r2SCAN+rVV10 predicts that ThIrSb in F-43m has a Pugh's ratio B/G of 2.98, a longitudinal acoustic velocity of 4.01 km/s, a sound velocity vT (shear mode) of 1.93 km/s, an average speed of sound of 2.17 km/s, a Debye temperature of 220 K and a minimum lattice contribution to the thermal conductivity of 0.51 W/(m K).
r2SCAN+rVV10 predicts that Eu3GaP3 in #64 (remark: metallic, and in good metals electrons carry most of the heat) has a Pugh's ratio B/G of 1.74, a longitudinal acoustic velocity of 4.10 km/s, a sound velocity vT (shear mode) of 2.34 km/s, an average speed of sound of 2.60 km/s, a Debye temperature of 268 K and a minimum lattice contribution to the thermal conductivity of 0.58 W/(m K).
r2SCAN meta-GGA gives Nb6WIr in #38 (remark: metallic, and in good metals electrons carry most of the heat) a Pugh's ratio B/G of 2.81, a longitudinal acoustic velocity of 5.34 km/s, a sound velocity vT (shear mode) of 2.62 km/s, an average speed of sound of 2.94 km/s, a Debye temperature of 340 K and a minimum lattice contribution to the thermal conductivity of 0.89 W/(m K).
r2SCAN meta-GGA gives SrAu3Al2 in #62 (remark: metallic, and in good metals electrons carry most of the heat) a Pugh's ratio B/G of 2.61, a longitudinal acoustic velocity of 3.60 km/s, a sound velocity vT (shear mode) of 1.81 km/s, an average speed of sound of 2.03 km/s, a Debye temperature of 220 K and a minimum lattice contribution to the thermal conductivity of 0.53 W/(m K).
r2SCAN meta-GGA gives BaSrSi4O4N4 in #1 a Pugh's ratio B/G of 1.94, a longitudinal acoustic velocity of 6.51 km/s, a sound velocity vT (shear mode) of 3.60 km/s, an average speed of sound of 4.01 km/s, a Debye temperature of 503 K and a minimum lattice contribution to the thermal conductivity of 1.4 W/(m K).
r2SCAN meta-GGA predicts that BaGd2ZnO5 in #62 has a Pugh's ratio B/G of 2.17, a longitudinal acoustic velocity of 5.28 km/s, a sound velocity vT (shear mode) of 2.82 km/s, an average speed of sound of 3.15 km/s, a Debye temperature of 387 K and a minimum lattice contribution to the thermal conductivity of 1.0 W/(m K).
r2SCAN meta-GGA predicts that Y2ZnSi2 in P4/mbm (remark: metallic, and in good metals electrons carry most of the heat) has a Pugh's ratio B/G of 1.56, a longitudinal acoustic velocity of 5.71 km/s, a sound velocity vT (shear mode) of 3.36 km/s, an average speed of sound of 3.72 km/s, a Debye temperature of 406 K and a minimum lattice contribution to the thermal conductivity of 0.93 W/(m K).
r2SCAN meta-GGA gives Na3IrH6 in Pnma a Pugh's ratio B/G of 1.68, a longitudinal acoustic velocity of 3.84 km/s, a sound velocity vT (shear mode) of 2.21 km/s, an average speed of sound of 2.46 km/s, a Debye temperature of 324 K and a minimum lattice contribution to the thermal conductivity of 0.90 W/(m K).
r2SCAN meta-GGA gives MgCuIn4 in #140 (remark: metallic, and in good metals electrons carry most of the heat) a Pugh's ratio B/G of 2.25, a longitudinal acoustic velocity of 3.58 km/s, a sound velocity vT (shear mode) of 1.89 km/s, an average speed of sound of 2.11 km/s, a Debye temperature of 224 K and a minimum lattice contribution to the thermal conductivity of 0.52 W/(m K).
r2SCAN+U predicts that CeMn3Cr4O12 in #204 has a Pugh's ratio B/G of 1.91, a longitudinal acoustic velocity of 8.04 km/s, a sound velocity vT (shear mode) of 4.46 km/s, an average speed of sound of 4.97 km/s, a Debye temperature of 683 K and a minimum lattice contribution to the thermal conductivity of 2.0 W/(m K).
r2SCAN meta-GGA gives La3PdAg in #2 (remark: metallic, and in good metals electrons carry most of the heat) a Pugh's ratio B/G of 4.08, a longitudinal acoustic velocity of 2.77 km/s, a sound velocity vT (shear mode) of 1.19 km/s, an average speed of sound of 1.34 km/s, a Debye temperature of 130 K and a minimum lattice contribution to the thermal conductivity of 0.30 W/(m K).
r2SCAN meta-GGA gives PtS in P42/m a Pugh's ratio B/G of 2.85, a longitudinal acoustic velocity of 4.61 km/s, a sound velocity vT (shear mode) of 2.25 km/s, an average speed of sound of 2.53 km/s, a Debye temperature of 292 K and a minimum lattice contribution to the thermal conductivity of 0.76 W/(m K).
r2SCAN meta-GGA gives MgCoSi in #129 (remark: metallic, and in good metals electrons carry most of the heat) a Pugh's ratio B/G of 1.70, a longitudinal acoustic velocity of 6.86 km/s, a sound velocity vT (shear mode) of 3.94 km/s, an average speed of sound of 4.37 km/s, a Debye temperature of 535 K and a minimum lattice contribution to the thermal conductivity of 1.4 W/(m K).
r2SCAN meta-GGA predicts that La2RhIrGe4 in #38 (remark: metallic, and in good metals electrons carry most of the heat) has a Pugh's ratio B/G of 2.52, a longitudinal acoustic velocity of 4.42 km/s, a sound velocity vT (shear mode) of 2.25 km/s, an average speed of sound of 2.52 km/s, a Debye temperature of 273 K and a minimum lattice contribution to the thermal conductivity of 0.66 W/(m K).
r2SCAN meta-GGA predicts that ScPtZn2 in #225 (remark: metallic, and in good metals electrons carry most of the heat) has a Pugh's ratio B/G of 3.12, a longitudinal acoustic velocity of 4.46 km/s, a sound velocity vT (shear mode) of 2.11 km/s, an average speed of sound of 2.38 km/s, a Debye temperature of 286 K and a minimum lattice contribution to the thermal conductivity of 0.79 W/(m K).
r2SCAN meta-GGA gives spinel zinc thiochromite in #227 a Pugh's ratio B/G of 2.04, a longitudinal acoustic velocity of 6.34 km/s, a sound velocity vT (shear mode) of 3.45 km/s, an average speed of sound of 3.85 km/s, a Debye temperature of 439 K and a minimum lattice contribution to the thermal conductivity of 1.1 W/(m K).